Simulation summary

Zr$_3$Fe$_2$Co (No. 123) / r2SCAN+SOC / orbital moments (spins along c, Fe): 0.038 μB / orbital moments (spins along a, Fe): 0.040 μB
Co$_3$Ni$_2$Pt$_4$ (No. 12) / r2SCAN+SOC / orbital moments (spins along [1 0 0.38], Ni): 0.025 μB / orbital moments (spins along b, Ni): 0.024 μB
BaMnF$_4$ (No. 36) / r2SCAN+SOC / orbital moments (spins along [−0.84 1 0], Mn): 0.002 μB / orbital moments (spins along c, Mn): 0.002 μB
CoNi$_2$Pt (No. 139) / r2SCAN+SOC / orbital moments (spins along c, Co): 0.070 μB / orbital moments (spins along a, Co): 0.080 μB / orbital moments (spins along a, Ni): 0.020 μB
MnFePd$_6$ (No. 123) / r2SCAN+SOC / orbital moments (spins along c, Mn): 0.013 μB / orbital moments (spins along c, Fe): 0.059 μB / orbital moments (spins along a, Mn): 0.013 μB / orbital moments (spins along a, Fe): 0.057 μB
LiCa$_3$RuO$_6$ (No. 167) / r2SCAN+SOC / orbital moments (spins along c, Ru): -0.011 μB / orbital moments (spins along a, Ru): -0.012 μB
ZrCo$_3$Ga$_2$ (No. 164) / r2SCAN+SOC / orbital moments (spins along [0.50 1 −0.56], Zr): -0.001 μB / orbital moments (spins along a, Zr): -0.002 μB
VFeZn$_2$ (No. 139) / r2SCAN+SOC / orbital moments (spins along c, Fe): 0.047 μB / orbital moments (spins along a, Fe): 0.043 μB
Hf$_3$Fe$_2$Ag (No. 123) / r2SCAN+SOC / orbital moments (spins along a, Fe): 0.028 μB
Rb$_2$TcI$_2$Cl$_4$ (No. 139) / r2SCAN+SOC / orbital moments (spins along a, Tc): 0.046 μB
Hf$_4$FeP (No. 124) / r2SCAN+SOC / orbital moments (spins along c, Hf): -0.015 μB / orbital moments (spins along a, Hf): -0.017 μB / orbital moments (spins along a, Fe): 0.038 μB
TiAu2 (I4/mmm) / r2SCAN+SOC / orbital moments (spins along c, Ti): 0.087 μB / orbital moments (spins along c, Au): 0.002 μB / orbital moments (spins along a, Ti): 0.008 μB
CrRh$_3$Se$_4$ (No. 215) / r2SCAN+SOC / orbital moments (spins along c, Cr): 0.012 μB / orbital moments (spins along a, Cr): 0.010 μB / orbital moments (spins along a, Rh): 0.008 μB
Ti$_3$Fe$_2$Ga$_3$ (No. 189) / r2SCAN+SOC / orbital moments (spins along c, Ti): -0.014 μB / orbital moments (spins along c, Fe): 0.057 μB / orbital moments (spins along a, Ti): -0.012 μB / orbital moments (spins along a, Fe): 0.050 μB
Ba$_3$CaRu$_2$O$_9$ (No. 164) / r2SCAN+SOC / orbital moments (spins along c, Ru): -0.015 μB / orbital moments (spins along a, Ru): -0.012 μB
FeNi$_6$Sb (No. 187) / r2SCAN+SOC / orbital moments (spins along c, Fe): 0.055 μB / orbital moments (spins along c, Sb): -0.001 μB / orbital moments (spins along a, Fe): 0.064 μB / orbital moments (spins along a, Sb): -0.002 μB
AuCrSe$_2$ (No. 166) / r2SCAN+SOC / orbital moments (spins along c, Cr): 0.019 μB / orbital moments (spins along c, Se): 0.007 μB / orbital moments (spins along a, Cr): -0.011 μB
CrPdAl2 (P4/mmm) / r2SCAN+SOC / orbital moments (spins along c, Cr): -0.006 μB / orbital moments (spins along a, Cr): -0.007 μB
HfCrP (No. 62) / r2SCAN+SOC / orbital moments (spins along c, Cr): -0.005 μB / orbital moments (spins along a, Cr): -0.002 μB
Ni$_3$RhIr$_2$ (No. 70) / r2SCAN+SOC / orbital moments (spins along a, Rh): 0.019 μB / orbital moments (spins along c, Rh): 0.020 μB
TiCo$_2$Au (No. 123) / r2SCAN+SOC / orbital moments (spins along c, Ti): -0.037 μB / orbital moments (spins along c, Co): 0.045 μB / orbital moments (spins along a, Ti): -0.016 μB / orbital moments (spins along a, Co): 0.038 μB / orbital moments (spins along a, Au): -0.011 μB
TaMn$_2$ (No. 194) / r2SCAN+SOC / orbital moments (spins along c, Ta): 0.015 μB / orbital moments (spins along [120], Ta): 0.012 μB
SrRuSbO$_6$ (No. 149) / r2SCAN+SOC / orbital moments (spins along [−0.03 0 1], Ru): -0.017 μB / orbital moments (spins along [−0.03 0 1], O): 0.004 μB / orbital moments (spins along [1 0 0.03], Ru): -0.011 μB / orbital moments (spins along [1 0 0.03], O): 0.003 μB
CrFe$_2$Rh$_2$ (No. 15) / r2SCAN+SOC / orbital moments (spins along [1 0 0.87], Cr): -0.008 μB / orbital moments (spins along [1 0 0.87], Fe): 0.062 μB / orbital moments (spins along [1 0 0.87], Rh): 0.035 μB / orbital moments (spins along b, Cr): 0.003 μB / orbital moments (spins along b, Fe): 0.070 μB / orbital moments (spins along b, Rh): 0.048 μB
RbMnCl$_2$F (No. 123) / r2SCAN+SOC / orbital moments (spins along c, Mn): 0.004 μB / orbital moments (spins along a, Mn): 0.003 μB
Sc$_3$Co$_2$ (No. 164) / r2SCAN+SOC / orbital moments (spins along [−0.43 −0.85 1], Co): 0.035 μB / orbital moments (spins along a, Co): 0.036 μB
Ni$_2$RhIr$_3$ (No. 15) / r2SCAN+SOC / orbital moments (spins along b, Ni): 0.014 μB / orbital moments (spins along b, Rh): 0.013 μB / orbital moments (spins along [0.02 0 1], Ni): 0.010 μB / orbital moments (spins along [0.02 0 1], Rh): 0.015 μB
CrPd$_4$PtP (No. 123) / r2SCAN+SOC / orbital moments (spins along a, Cr): 0.059 μB
HfMn$_2$Pd$_9$ (No. 123) / r2SCAN+SOC / orbital moments (spins along c, Mn): 0.014 μB / orbital moments (spins along a, Mn): 0.014 μB
LaMn$_2$Ge$_2$ (No. 139) / r2SCAN+SOC / orbital moments (spins along c, Mn): 0.008 μB / orbital moments (spins along a, Mn): 0.010 μB
Fe$_3$Co$_4$Al (No. 123) / r2SCAN+SOC / orbital moments (spins along c, Al): -0.002 μB / orbital moments (spins along a, Al): -0.002 μB
TlMnSbCl$_6$ (No. 149) / r2SCAN+SOC / orbital moments (spins along [−0.30 0 1], Mn): 0.005 μB / orbital moments (spins along [1 0 0.31], Mn): 0.005 μB